## monoclinic Ga1 In3 S1 Se3 (Cm), +1% uniaxial strain along [001]
HSE06+D3(BJ) results
average volume per atom: 26.4 Å³ per atom